Simulation summary

Q: What does r2SCAN+rVV10 give for BaZrO₃ perovskite with 2 H_i and 1 V_Ba per 8 f.u. (lowest arrangement found, stress-free, space group Pmm2, pseudocubic axes a ≤ b ≤ c) (remark: not checked against measurements; includes local shifts around the defects)?
A: The mean polar off-centring of zirconium along the a axis is 0.000 Å, the average polar displacement of Zr along b is 0.058 Å, the average c-axis polar displacement of zirconium atoms is 0.000 Å and the ionic polarization calculated from formal charges is 7.8 μC cm⁻².

Q: What does LDA give for perovskite-type SrZrO₃ incorporating 1 Sc on the Zr sublattice and 1 H in the interstices per 8 formula units (lowest arrangement found, stress-free, space group P1, pseudocubic axes a ≤ b ≤ c) (remark: not checked against measurements; includes local shifts around the defects)?
A: The mean polar off-centring of zirconium along the a axis is 0.009 Å, the average polar displacement of Zr along b is 0.004 Å and the average c-axis polar displacement of zirconium atoms is 0.016 Å.

Q: What does r2SCAN+rVV10 give for the 8-formula-unit perovskite SrZrO₃ cell containing 2 Ta in place of Zr and 1 vacant Sr site (lowest arrangement found, stress-free, space group P1, pseudocubic axes a ≤ b ≤ c) (remark: not checked against measurements; includes local shifts around the defects)?
A: The mean polar off-centring of zirconium along the a axis is 0.001 Å, the average polar displacement of Zr along b is 0.008 Å and the average c-axis polar displacement of zirconium atoms is 0.021 Å.